Ba2Pt6GaGe [R-3m] / DFT (r2SCAN) / volume-normalized absorption cross section of a small nanosphere in water (400–700 nm): 16 μm²/μm³ / volume-normalized absorption cross section of a small nanosphere in water (700–1350 nm): 5.7 μm²/μm³